HfZrTiS₆ (P3m1, #156), -0.75% uniaxial deformation along [112̄0] by rVV10 => energy relative to the unstrained cell 0.493 meV/atom, uniaxial stress, positive in tension -0.968 GPa
carborundum (C2/m, #12), uniaxial strain ∥ [100]: -3.6%, transverse dimensions constant by r²SCAN => energy relative to the unstrained cell 20.51 meV/atom, uniaxial stress, positive in tension -17.23 GPa
BaPbI (R3̄m, #166), uniaxial strain ∥ [112̄0]: +3%, transverse dimensions constant by r2SCAN+rVV10 => energy relative to the unstrained cell 4.246 meV/atom, uniaxial stress, positive in tension 1.015 GPa
MgZn4S3Te2 (Imm2), -1% uniaxial strain along [100] by r²SCAN => energy relative to the unstrained cell 0.577 meV/atom, uniaxial stress, positive in tension -0.789 GPa
CdZn3Se2Te2 (Cm), +3.6% biaxial strain in the (001) plane by GGA-PBEsol => energy relative to the unstrained cell 15.36 meV/atom, mean in-plane stress, positive in tension 2.505 GPa
selenious anhydride (Pmc2₁, #26), +1% uniaxial deformation along [010] by r2SCAN+D3(BJ) => energy relative to the unstrained cell 0.146 meV/atom, uniaxial stress, positive in tension 0.329 GPa
CsMg4PAs2 (P4/mmm), -1% biaxial strain in the (100) plane by LDA => energy relative to the unstrained cell 1.236 meV/atom, mean in-plane stress, positive in tension -0.794 GPa
hexagonal chromium disilicide, under biaxial strain of -0.5% in the (0001) plane by LDA => energy relative to the unstrained cell 0.878 meV/atom, mean in-plane stress, positive in tension -2.421 GPa